Crystal	System	Theory	Remark	Result
methylated amorphous SiO2 (a model of SiOCH), with 2.8 Si-CH3 and 1.4 OH per nm²	reaction O-H* + MoCl5 → O-MoCl4* + HCl at a full inhibitor layer of (dimethylamino)trimethylsilane (bound by SiMe3(NMe2) + H* → SiC3H9* + C2H7N; 0.7 per nm²), 1.45 nm² cell, gas at 10 Pa	transition-state theory on r2SCAN+rVV10	not checked against measurements; one patch of a glass that a learned potential made; the slab may have a lower form; with estimated vibrations	log10(ν / s⁻¹) of the reaction out of the adsorbed state at 400 °C 11.8; log10 of the surface reaction rate constant relative to the adsorbed state, k in s⁻¹, T = 400 °C -3.3
pristine (100) surface of TiN	reaction [C6H6N]* + HfCl4 → Cl* + [C6H6N]HfCl3 at a full inhibitor layer of aniline (bound by aniline → C6H6N* + ½ H2; 4.5 per nm²), 1.78 nm² supercell, gas pressure 10 Pa	transition-state theory on r2SCAN+rVV10	not checked against measurements; from a constrained structure, not a true saddle; the constraint may raise the top; with estimated vibrations	log10(ν / s⁻¹) of the reaction out of the adsorbed state at 250 °C 11.6; log10 of the surface reaction rate constant relative to the adsorbed state, k in s⁻¹, T = 250 °C -1.8
clean molybdenum (110) surface	reaction [C4H9O3P]H* + HfCl4 → [C4H9O3P]HfCl3* + HCl at a full inhibitor layer of butylphosphonic acid (bound by BuPO3H2 → PC4H10O3* + ½ H2; 5.9 per nm²), 1.54 nm² supercell, gas pressure 10 Pa	transition-state theory on r2SCAN+rVV10	not checked against measurements; from a constrained structure, not a true saddle; with estimated vibrations	log10(ν / s⁻¹) of the reaction out of the adsorbed state at 250 °C 12.5; log10 of the surface reaction rate constant relative to the adsorbed state, k in s⁻¹, T = 250 °C -30.8
amorphous HfO2 surface with an OH density of 6.7 nm⁻²	reaction O-[C6H11]* + MoCl5 → O-MoCl4* + [C6H11]Cl at a full inhibitor layer of 3-hexyne (bound by hexyne + H* → C6H11*; 2.5 per nm²), less one molecule per cell,, 1.19 nm² supercell, gas pressure 10 Pa	transition-state theory on r2SCAN+rVV10	not checked against measurements; one patch of a glass that a learned potential made; with estimated vibrations	log10(ν / s⁻¹) of the reaction out of the adsorbed state at 400 °C 12.9; log10 of the surface reaction rate constant relative to the adsorbed state, k in s⁻¹, T = 400 °C -2.7
amorphous Al2O3 surface with an OH density of 7.2 nm⁻²	reaction O-H* + MoO2Cl2 → O-MoO2Cl* + HCl at a full inhibitor layer of ethanethiol (bound by EtSH + OH* → C2H5S* + H2O; 4.5 per nm²), 1.11 nm² supercell, gas pressure 10 Pa	transition-state theory on r2SCAN+rVV10	not checked against measurements; an unconfirmed saddle; one patch of a glass that a learned potential made; the slab has a lower form; with estimated vibrations	log10(ν / s⁻¹) of the reaction out of the adsorbed state at 400 °C 13.2; log10 of the surface reaction rate constant relative to the adsorbed state, k in s⁻¹, T = 400 °C 3.1
clean ruthenium (0001) surface	reaction [C6H15O3Si]* + Hf(OtBu)4 → OtBu* + [C6H15O3Si]Hf(OtBu)3* (Hf(OtBu)4 = tetrakis(tert-butoxo)hafnium) at a full inhibitor layer of trimethoxy(propyl)silane (bound by Si(nPr)(OMe)3 → SiC6H15O3* + ½ H2; 1.9 per nm²), 1.57 nm² supercell, gas pressure 10 Pa	transition-state theory on r2SCAN+rVV10	not checked against measurements; a structure isn't fully relaxed; from a constrained structure, not a true saddle; with estimated vibrations	log10(ν / s⁻¹) of the reaction out of the adsorbed state at 250 °C 11.8; log10 of the surface reaction rate constant relative to the adsorbed state, k in s⁻¹, T = 250 °C -17.5
bare W(110)	reaction Hf(OtBu)4 → Hf(OtBu)3* + OtBu* (Hf(OtBu)4 = tetrakis(tert-butoxo)hafnium) at a full inhibitor layer of 3-hexyne (bound by hexyne → C6H9* + ½ H2; 3.4 per nm²), less one molecule per cell,, 1.48 nm² cell, gas at 10 Pa	transition-state theory on r2SCAN+rVV10	not checked against measurements; with estimated vibrations	log10(ν / s⁻¹) of the reaction out of the adsorbed state at 250 °C 9.8; log10 of the surface reaction rate constant relative to the adsorbed state, k in s⁻¹, T = 250 °C -14.0
clean copper (111) surface	reaction CoCp2 → C10H9Co* + H* (by C-H scission; CoCp2 = bis(cyclopentadienyl)cobalt) at a full inhibitor layer of butanethiol (bound by BuSH → C4H9S* + ½ H2; 6.1 per nm²), 1.48 nm² supercell, gas pressure 10 Pa	transition-state theory on r2SCAN+rVV10	not checked against measurements; a structure isn't fully relaxed; a surface atom is drawn up, over an unknown barrier; from a constrained structure, not a true saddle; includes a rearrangement of the surface; the inhibitors move aside, over an unknown barrier; with estimated vibrations	log10(ν / s⁻¹) of the reaction out of the adsorbed state at 250 °C 11.2; log10 of the surface reaction rate constant relative to the adsorbed state, k in s⁻¹, T = 250 °C -30.4
amorphous Si3N4 with 4.3 NH2 and 4.3 NH per nm²	reaction Mo(CO)6 → MoC6O6(NH2)* (in which the surface's Si-N bond parts, with what it took from the surface in brackets) at a full inhibitor layer of 2,2,6,6-tetramethyl-3,5-heptanedione (enol) (bound by Hthd + NH2* → C11H19O2* + NH3; 1.7 per nm²), less one molecule per cell,, 1.16 nm² cell, gas at 10 Pa	transition-state theory on r2SCAN+rVV10	not checked against measurements; its edge-sharing tetrahedra may be unusually reactive; one patch of a glass that a learned potential made; the reference layer relaxed to a lower form; the slab has a lower form; with estimated vibrations	log10(ν / s⁻¹) of the reaction out of the adsorbed state at 250 °C 12.2; log10 of the surface reaction rate constant relative to the adsorbed state, k in s⁻¹, T = 250 °C -3.2
amorphous Ta2O5 surface with an OH density of 4.7 nm⁻²	reaction [C5H13O2Si]* + Ru(tmm)(CO)3 → [C5H13O2Si]Ru(tmm)(CO)2* + CO (Ru(tmm)(CO)3 = tricarbonyl(trimethylenemethane)ruthenium) at a full inhibitor layer of trimethoxy(propyl)silane (bound by Si(nPr)(OMe)3 + H* → SiC5H13O2* + CH4O; 1.6 per nm²), 1.27 nm² supercell, gas pressure 10 Pa	transition-state theory on r2SCAN+rVV10	not checked against measurements; an unconfirmed saddle; one patch of a glass that a learned potential made; the slab has a lower form; with estimated vibrations	log10(ν / s⁻¹) of the reaction out of the adsorbed state at 250 °C 13.3; log10 of the surface reaction rate constant relative to the adsorbed state, k in s⁻¹, T = 250 °C -4.9
amorphous WO3 with 4.1 OH per nm² (a model of tungsten's native oxide)	reaction Ru(dmbd)(CO)3 → C9H9O3Ru* + H* (by C-H scission; Ru(dmbd)(CO)3 = tricarbonyl(2,3-dimethylbutadiene)ruthenium), 1.46 nm² cell, gas at 10 Pa	transition-state theory on r2SCAN+rVV10	this method missed its lab check on sticking probabilities; one patch of a glass that a learned potential made; with estimated vibrations	log10(ν / s⁻¹) of the reaction out of the adsorbed state at 250 °C 12.8; log10 of the surface reaction rate constant relative to the adsorbed state, k in s⁻¹, T = 250 °C -5.5
Cu2O(100) with 5.6 bridging OH per nm² (a model of copper's native oxide)	reaction Ru(tmm)(CO)3 → Ru(tmm)(CO)2* + CO (Ru(tmm)(CO)3 = tricarbonyl(trimethylenemethane)ruthenium) at a full inhibitor layer of (dimethylamino)trimethylsilane (bound by SiMe3(NMe2) + H* → SiC3H9* + C2H7N; 2.8 per nm²), 1.43 nm² cell, gas at 10 Pa	transition-state theory on r2SCAN+rVV10	not checked against measurements; from a constrained structure, not a true saddle; with estimated vibrations	log10(ν / s⁻¹) of the reaction out of the adsorbed state at 250 °C 12.4; log10 of the surface reaction rate constant relative to the adsorbed state, k in s⁻¹, T = 250 °C -22.8